Simulation summary

[transition-state theory on rev-vdW-DF2//r2SCAN+rVV10] bare TiN(100), reaction MoO2Cl2 → MoO2Cl2* (between the inhibitors) at a full inhibitor layer of benzotriazole (bound by benzotriazole → C6H4N3* + ½ H2; 5.0 per nm²), less one molecule per cell,, 1.78 nm² cell, gas at 10 Pa (remark: not checked against measurements; from a constrained structure, not a true saddle; its electronic state is in doubt; the top may be a constrained point on the way into the layer; with estimated vibrations): Ea(from adsorbed state, 400 °C) in the Arrhenius rate law = 1.20 eV, log10 of the forward rate constant from the adsorbed state (s⁻¹) at 400 °C = 1.9
[RPBE] HI adsorbed on Ru(0001), with a quarter layer of O in hcp hollows (2×2), coverage 0.99 per nm², intact (remark: at best metastable, as a reacted form is lower in r2SCAN+rVV10): shortest bond from adsorbate I to surface Ru = 2.81 Å
[HSE06-D3(BJ) on r2SCAN+rVV10 geometries] 4-layer stack of H-MoTe2 in AbA BcB CaC AcA stacking, stacking sequence read from the bottom up, capital letters denote anions (remark: not checked against measurements): ΔV (top vacuum − bottom vacuum) = -105.3 mV, perpendicular 2D polarization P⊥ (positive from bottom to top) = -0.932 pC/m
[DD-RSH-CAM] tetragonal PbTiO3 [P4mm], Bi on Pb's site (remark: a further charge may be stable; this method missed its lab check): q_max (stable charge states) = 1 e, lowest stable charge state = 0.00 e
[optB88-vdW//r2SCAN+rVV10] unpassivated, adsorbate-free p(2x2) Si(100) with asymmetric surface dimers, reaction PH3 → PH2* + H*, surface cell area 1.18 nm² (remark: r2SCAN+rVV10 missed its lab check on barriers; a lower path may exist): transition-state energy relative to the adsorbed state = 0.44 eV, transition-state energy relative to the separated reactants = -0.71 eV
[rev-vdW-DF2//r2SCAN+rVV10] amorphous HfO₂ with 6.7×10¹⁴ OH/cm², reaction O-H* + HfCp(NMe2)3 → O-Hf(C5H5)(NMe2)2* + HNMe2 (HfCp(NMe2)3 = (cyclopentadienyl)tris(dimethylamido)hafnium) at a full inhibitor layer of pyrrole (bound by pyrrole + OH* → C4H4N* + H2O; 3.3 per nm²), surface cell area 1.19 nm² (remark: not checked against measurements; one patch of a glass that a learned potential made): transition-state energy relative to the separated reactants = 0.67 eV, transition-state energy relative to the adsorbed state = 1.54 eV, inhibitor-induced shift in transition-state energy (inhibited minus uninhibited surface, each at its best site) = 2.07 eV
[transition-state theory on HSE06-D3(BJ)//r2SCAN+rVV10] amorphous SiO₂ with 4.1×10¹⁴ OH/cm², bis(cyclopentadienyl)dimethylhafnium adsorbed on a full inhibitor layer of acetic acid (bound by AcOH + OH* → C2H3O2* + H2O; 3.4 per nm²), 1.45 nm² slab cell, gas phase at 10 Pa (remark: not checked against measurements; one patch of a glass that a learned potential made; the slab has a lower form; with estimated vibrations): log10 of the equilibrium fractional coverage by the intact molecule at 250 °C, ignoring reactions = -7.1
[ωB97M(2)//PBE0-D3(BJ)] gas-phase reaction TaCl4(NH2) → TaCl4 + NH2 (remark: not checked against measurements): bond dissociation enthalpy at 298 K = 360.4 kJ/mol
[r2SCAN+rVV10] MoCl5 adsorbed on amorphous Si3N4 with 4.3 NH2 and 4.3 NH per nm², coverage 0.86 per nm², intact (remark: one small patch, and a learned potential made the glass; the surface is metastable, as it has a lower form): shortest bond from adsorbate Mo to surface N = 2.21 Å, d_min(H···Cl) for N-H···Cl hydrogen bonds donated by the surface = 2.50 Å, largest change in Mo–Cl bond distance upon adsorption = 0.128 Å
[r2SCAN+rVV10] yttrium and tantalum co-doped HfO₂, antipolar orthorhombic phase (Pbca), at 3.12% and 3.12% of cation sites, respectively, stress-free, Hf₃₀YTaO₆₄ SQS supercell, one configuration: average Bader charge per Y atom = 2.25 e, average Bader charge per Hf atom = 2.73 e, average Bader charge per Ta atom = 3.04 e, average Bader charge per O atom = -1.36 e
[PBE0-D3(BJ)//ωB97X-D3(BJ)] gas-phase ion-pair formation e⁻ + SiCl2(OMe) → SiCl2⁻ + OCH3⁺ (rearranged) + e⁻ (remark: not checked against measurements): thermochemical onset at 0 K = 9.06 eV
[rev-vdW-DF2 on r2SCAN+rVV10 geometries] Si-rich a-SiN:H with 13 at.% H (Si₅₂N₅₆H₁₆ model), reaction Si-Si + HF → Si-F + H-Si of one molecule with one Si-Si bond, at one 2.6 Å bond selected for low transition-state energy, attacked Si coordinated by 2 N and 2 Si, leaving Si by 1 N and 3 Si, its other bonds at 109°, 112° and 126° to the breaking bond (remark: the same calculation in r2SCAN+rVV10 missed its lab check on reaction energies; the glass is a bond-switching model): ΔEr with respect to the isolated gas molecule and the empty glass host (exothermic if < 0) = -1.26 eV
[harmonic transition-state theory on optB88-vdW//rev-vdW-DF2] the reaction SiH(CH3)3* → SiH(CH3)2* + CH3* on Ir(111) (remark: the same calculation in rev-vdW-DF2 missed its lab check on barriers; it probably has a faster way to split): decadic logarithm of the forward rate coefficient in s⁻¹ at 200 °C = 0.2, decadic logarithm of the forward rate coefficient in s⁻¹ at 300 °C = 2.1, decadic logarithm of the forward rate coefficient in s⁻¹ at 400 °C = 3.4, log10 of the reverse reaction rate per site in s⁻¹ at unit coverages and 300 °C = -4.1, log₁₀ of the surface reaction probability per collision from the gas phase at 300 °C = -8.2
[harmonic transition-state theory on r2SCAN+rVV10//rev-vdW-DF2] reaction Hf(N(CH3)2)N* + H* → HfN* + HN(CH3)2* on Hf/N-terminated HfN(100) (remark: the same calculation in rev-vdW-DF2 missed its lab check on barriers; the program warned about an electronic state; the saddle is only one stage's, and another may be higher; DFT didn't follow the whole path): log10 of the forward rate constant in s⁻¹ at 200 °C, per site at unit coverages = -10.2, log10 of the forward rate constant in s⁻¹ at 300 °C, per site at unit coverages = -6.0, log10 of the forward rate constant in s⁻¹ at 400 °C, per site at unit coverages = -3.1, log10 of the reverse reaction rate per site in s⁻¹ at unit coverages and 300 °C = 7.3
[GGA-PBEsol] perovskite SrTiO3 with 1 La for Sr and 1 Li for Sr in 8 formula units, lowest arrangement found, stress-free, space group Amm2, pseudocubic axes a ≤ b ≤ c (remark: the same calculation in r2SCAN+rVV10 missed its lab check; the cell is polar, so this may be a frozen ferroelectric's response; omits the quantum motion that keeps real SrTiO3 non-polar): polar soft-mode frequency ωSM along a = 83 1/cm, soft phonon frequency for polarization along b = 139 1/cm, soft phonon frequency for polarization along c = 139 1/cm, fractional soft-mode contribution to ε_ion along a = 0.18, ratio of the soft-mode dielectric strength to the ionic permittivity along b = 0.17, ratio of the soft-mode dielectric strength to the ionic permittivity along c = 0.17
[HSE06 on r2SCAN geometries] a-InGaZnO (In:Ga:Zn = 1:3:2), O atom (bonded to 1 Ga and 2 Zn at 1.79 to 2.01 Å), defect-free, melt-quenched sample 1 (remark: such values missed their lab check; a learned potential made the glass): ¹⁷O QCC (C_Q) = 3.65 MHz
[HSE06 on r2SCAN+rVV10 geometries] unsupported 6-cation-layer (010) slab cleaved from ferroelectric o-Hf₀.₅Zr₀.₅O₂ (Pca21), P ∥ c, alternating Hf/Zr planes, unpassivated (remark: not checked against measurements; the k-mesh can miss a band edge): electron affinity from the bulk CBM, averaged over both surfaces = 2.76 eV
[HSE06 + Boltzmann transport with a constant mean free path] Na2AuSn3 [P63/mmc], r2SCAN structure (remark: the same calculation in r2SCAN missed its lab check; the mean Hall coefficient's sign depends on the scattering that is assumed): low-field ordinary Hall constant at 295 K for a field applied along the a direction (positive if hole-like) = -9.38 ×10⁻¹⁰ m³/C, 295 K low-field ordinary Hall coefficient (B along c, electrons negative, holes positive) = 9.17 ×10⁻¹⁰ m³/C, ordinary RH at 295 K (low-field limit, directional average, negative if electron-like) = -3.20 ×10⁻¹⁰ m³/C
[B2GP-PLYP-D3(BJ)//ωB97X-D3(BJ)] gas-phase dissociation SnH3(NMe2) → SnH3 + NMe2 (remark: not checked against measurements): dissociation energy at 0 K = 2.59 eV
[r2SCAN+rVV10] H-terminated Si₀.₅Ge₀.₅(100)-(2×1) with one H per dimer atom, etch step (*Ge)(*GeH)(*Si)SiH + H(g) → (*Ge)(*GeH)SiH2 + *Si• (H• breaking the Si-Si back bond), at a site with one Si that starts bonded to H at 1.49, Si at 2.36, Ge at 2.40 and Ge at 2.45 Å, whose 2.36 Å bond breaks, 1.22 nm² cell (remark: one random arrangement of the alloy): equilibrium length of the product's new Si-H bond = 1.50 Å
[rev-vdW-DF2//r2SCAN+rVV10] clean (111) facet of Cu, reaction MoO2Cl2 → MoO2Cl* + Cl* at a full inhibitor layer of butylphosphonic acid (bound by BuPO3H2 → PC4H10O3* + ½ H2; 5.4 per nm²), surface cell area 1.48 nm² (remark: not checked against measurements; includes a rearrangement of the surface; the inhibitors move aside, over an unknown barrier): ΔEr for forming the adsorbed products from the non-interacting reactants = 0.89 eV
[r²SCAN] amorphous InGaZnO4, O atom (bonded to 2 Ga and 1 Zn; 3.44 Å from the defect) at an O vacancy (charge +2; the missing O was bonded to 2 Ga and 1 Zn; nearest metals Ga at 2.3 Å, Zn at 2.6 Å, Ga at 3.0 Å, Ga at 3.4 Å and Zn at 3.4 Å) (remark: not checked against measurements; a learned potential made the glass; without the cell's charged background, about 0.2 eV higher per unit of positive charge; with the core hole its sign may differ): initial-state O 1s core-level shift (CLS) from the mean O binding energy in the defect-free film = -0.13 eV, initial-state O 1s core-level binding energy shift relative to the same atom in the defect-free structure = -0.26 eV
[RPBE//r2SCAN+rVV10] Mo(110) whose terrace holds 5.4 Cl atoms per nm², etch step *MoCl3 + *Cl → MoCl4(g) (the Mo is an adatom, and takes Cl from the terrace), 1.12 nm² supercell (remark: not checked against measurements): ΔE_rxn with the product adsorbed in its lowest-energy form found = -0.80 eV
[scalar-relativistic PBE0] an isolated pair of neutral P and As atoms, lowest electronic state found, classical scattering by the repulsive part of the potential, by centre-of-mass energy (remark: not checked against measurements): MTCS at 100 eV = 3.42 Å², MTCS at 300 eV = 1.97 Å², MTCS at 1000 eV = 1.00 Å², MTCS at 3000 eV = 0.467 Å²
[harmonic transition-state theory on RPBE//rev-vdW-DF2] elementary step SiClF₃* → SiClF₂* + F* on the Ni-terminated (100) surface of δ-Ni₂Si (axes b < a < c) (remark: DFT didn't follow the whole path; the reactant is unbound in this method, so this means little): decadic logarithm of the forward rate coefficient in s⁻¹ at 200 °C = 1.2, decadic logarithm of the forward rate coefficient in s⁻¹ at 300 °C = 3.1, decadic logarithm of the forward rate coefficient in s⁻¹ at 400 °C = 4.4
[CCSD(T)//ωB97X-D3(BJ)] the gas-phase dissociative electron attachment e⁻ + InMe2(AsH3) → InMe(AsH3)⁻ + CH3 (remark: not checked against measurements): thermochemical onset at 0 K = 0.97 eV
[PBE0-D3(BJ)//ωB97X-D3(BJ)] product complex of the vapor-phase ligand redistribution AlF₃ + BCl₃ → AlClF₂ + BCl₂F, singlet spin state (remark: not checked against measurements): enthalpy relative to the separated reactants at 298 K = -113.2 kJ/mol
[RPBE] bcc tungsten (110) junction containing 3.5 oxygen atoms per square nanometre at the interface, bottom layer named first, in-plane close-packed directions parallel (remark: the same calculation in r2SCAN missed its lab check; an idealized interface; the parted faces rebuild): lowest work of separation over all cuts = 4.43 J/m^2
[optB88-vdW//rev-vdW-DF2] Rh(EtCp) adsorbed on Rh(111) precovered with 3.0 I per nm², supercell area of 1.01 nm² (remark: the same calculation in rev-vdW-DF2 missed its lab check on clean surfaces): energy of formation from Rh(s), CH₄(g) and H₂(g) = 5.95 eV, weakening of adsorption relative to the clean surface (positive if weaker) = 0.07 eV
[LDA] monoclinic (P21/c) HfO2 with La on 3.12% of the cation sites and F on 1.56% of the anion sites, stress-free, one quasi-random Hf31LaO63F cell (remark: not checked against measurements): shortest edge length of the pseudo-cubic unit cell = 5.074 Å, intermediate pseudo-cubic cell parameter = 5.156 Å, long-axis lattice parameter of the pseudocubic cell = 5.229 Å
[r²SCAN] B20-CoSi(001)/O (28.6 nm⁻²)/B20-CoSi(001) structure, bottom layer named first, in-plane close-packed directions parallel (remark: an idealized interface; a lower structure may exist): net areal charge of the O from Bader (QTAIM) partitioning = -48.1 e/nm²
[PBEsol on r2SCAN geometries] an extra Zn atom in hydrogenated amorphous silicon nitride (SiN:H) with 20% H, charge +2, Fermi level at mid-gap, mean over cells' lowest sites (remark: not checked against measurements; the glass is a bond-switching model; the guest binds to a flaw of the glass in some cells): formation energy with μ_Zn = E(bulk Zn) = 2.04 eV, solution energy (atomic Zn reference) = 0.46 eV